DFT results

Formula & Symmetry & Case & Functional & Remark & Surface energy σ [J m-2] \\
\hline
cubic CaAuSn & F4̄3m, No. 216 & (211)-oriented surface & DFT-r2SCAN & perhaps lowered by a distortion & 0.86 \\
orthorhombic PbGe₃O₈ & Cmmm, No. 65 & (201)-oriented surface & DFT-r2SCAN & - & 0.99 \\
monoclinic Pb₂Te₇O₁₆ & C2, No. 5 & (111)-oriented surface & DFT-r2SCAN & - & 0.36 \\
SbOCl2 & Fddd & (010) surface & r2SCAN+rVV10 & - & 0.11 \\
BeGeN2 & I-42d & (111) surface & r2SCAN+rVV10 & may be polar & 3.12 \\
orthorhombic Ir₂Pt₆BeSi₃ & Cmmm, No. 65 & (001)-oriented surface & DFT-r2SCAN & - & 2.07 \\
triclinic (NO)(B₂F₇) & P1, No. 1 & (11̄0)-oriented surface & r2SCAN+rVV10 & - & 0.15 \\
HgCdTe2 & F-43m & (110) surface & r2SCAN+rVV10 & - & 0.32 \\
orthorhombic AlNbO₃ & Pca2₁, No. 29 & (012)-oriented surface & DFT-r2SCAN & may be polar & 1.66 \\
BiIrTe6 & R-3 & (10-11) surface & DFT-r2SCAN & - & 0.25 \\
CsGaSb4 & Pnma & (103) surface & r2SCAN+rVV10 & - & 0.55 \\
tetragonal YMnCo₄ & I4̄m2, No. 119 & (110)-oriented surface & DFT-r2SCAN & - & 2.03 \\